DFT results

We ran r²SCAN on CaPdZn in Pnma and found that its Pd 4d PDOS per atom integrated over occupied states is 9.7, its Pd 4d-band center vs. EF (occupied states) is -3.11 eV, its Zn 3d PDOS per atom integrated over occupied states is 10 and its Zn 3d-band center vs. EF (occupied states) is -7.36 eV.

When Ba2PdGa3 in Fmmm is calculated with r²SCAN, the Ba 5p PDOS per atom integrated over occupied states is 6.0, the Ba 5p-band center vs. EF (occupied states) is -13.76 eV, the Pd 4d PDOS per atom integrated over occupied states is 9.5, the Pd 4d-band center vs. EF (occupied states) is -2.84 eV, the Ga 4s PDOS per atom integrated over occupied states is 1.3 and the Ga 4s-band center vs. EF (occupied states) is -6.18 eV.

We ran r²SCAN on Rh2PtSn4 in C2/m and found that its Rh 4d PDOS per atom integrated over occupied states is 8.5, its Rh 4d-band center vs. EF (occupied states) is -2.42 eV, its Pt 5d PDOS per atom integrated over occupied states is 9.1, its Pt 5d-band center vs. EF (occupied states) is -3.48 eV, its Sn 5s PDOS per atom integrated over occupied states is 1.4 and its Sn 5s-band center vs. EF (occupied states) is -7.39 eV.

We ran r²SCAN on Sc4AgZn2Ga in R-3m and found that its Ga 4s PDOS per atom integrated over occupied states is 1.3, its Ga 4s-band center vs. EF (occupied states) is -6.61 eV, its Ga 4p PDOS per atom integrated over occupied states is 3.0 and its Ga 4p-band center vs. EF (occupied states) is -2.30 eV.

When WRuIr6 in P4/mmm is calculated with r²SCAN, the W 5d PDOS per atom integrated over occupied states is 4.8, the W 5d-band center vs. EF (occupied states) is -3.94 eV, the Ru 4d PDOS per atom integrated over occupied states is 7.2, the Ru 4d-band center vs. EF (occupied states) is -3.12 eV, the Ir 5d PDOS per atom integrated over occupied states is 7.8 and the Ir 5d-band center vs. EF (occupied states) is -3.98 eV.

We ran r2SCAN+rVV10 on Fr2NiPo2 in Immm and found that its Ni 3d PDOS per atom integrated over occupied states is 8.9, its mean energy of the filled nickel 3d states measured from the valence band edge is -1.03 eV, its Po 6p PDOS per atom integrated over occupied states is 4.8 and its mean energy of the filled polonium 6p states measured from the valence band edge is -2.28 eV.

We ran r²SCAN on PuAu2Zn in R-3m and found that its Zn 3d PDOS per atom integrated over occupied states is 10 and its Zn 3d-band center vs. EF (occupied states) is -7.43 eV.

When Ti5AuIn4 in P4/mmm is calculated with r²SCAN, the Ti 3d PDOS per atom integrated over occupied states is 2.9, the Ti 3d-band center vs. EF (occupied states) is -1.38 eV, the Au 5d PDOS per atom integrated over occupied states is 9.5, the Au 5d-band center vs. EF (occupied states) is -5.24 eV, the In 5s PDOS per atom integrated over occupied states is 1.1 and the In 5s-band center vs. EF (occupied states) is -6.33 eV.